Calculated properties

Within r²SCAN, In2Al5As4P3 (R3m) ((0001) in-plane biaxial strain of -0.5%) is found to have an energy relative to the unstrained cell of 0.606 meV/atom and a mean in-plane stress, positive in tension of -0.840 GPa.

Within AM05, ZnO ((10-10) in-plane biaxial strain of +1.6%) is found to have an energy relative to the unstrained cell of 3.041 meV/atom and a mean in-plane stress, positive in tension of 2.643 GPa.

Ga2Al2PAs3 (Fmm2) ((001) in-plane biaxial strain of -1.5%) was studied in r2SCAN+D4, where its energy relative to the unstrained cell equals 4.100 meV/atom and its mean in-plane stress, positive in tension equals -2.031 GPa.

ordered GeSe0.5Te0.5 (R3m) (uniaxial [1-100] strain of +3%) was studied in DFT-LDA, where its energy relative to the unstrained cell equals 4.130 meV/atom and its uniaxial stress, positive in tension equals 1.789 GPa.

Na2PdH6 (Fm-3m) (uniaxial [001] strain of +2%) was studied in optB88-vdW, where its energy relative to the unstrained cell equals 0.030 meV/atom and its uniaxial stress, positive in tension equals 0.732 GPa.

HgZn4SSe4 (R3m) (+0.5% biaxial strain in the (10-10) plane) was studied in GGA-PBEsol, where its energy relative to the unstrained cell equals 0.380 meV/atom and its mean in-plane stress, positive in tension equals 0.531 GPa.

LiLa2CuO2S2 (P-4m2) (+1.6% (100) biaxial strain, out-of-plane dimension fixed) was studied in r2SCAN+D4, where its energy relative to the unstrained cell equals 5.031 meV/atom and its mean in-plane stress, positive in tension equals 2.870 GPa.

B1 InN (uniaxial [111] strain of +0.5%) was studied in PET-OMAD-S (machine-learned potential), where its energy relative to the unstrained cell equals 0.285 meV/atom and its uniaxial stress, positive in tension equals 1.462 GPa.